Simulation summary

silver diffusion along the Σ11 (113)[1-10] symmetric tilt grain boundary in face-centered cubic iridium | DFT-PBEsol (remark: the same calculation in r2SCAN missed its lab check) | substitutional silver energy relative to the most stable silver state there 0.00 eV | relative stability of the Ag_Ir–V_Ir pair (energy above the most stable Ag state there) 1.27 eV
Ag diffusion in bulk hcp Ru | DFT-r2SCAN (remark: this method missed its lab check) | substitutional silver energy relative to the most stable silver state there 0.00 eV | relative stability of the Ag_Ru–V_Ru pair (energy above the most stable Ag state there) 2.43 eV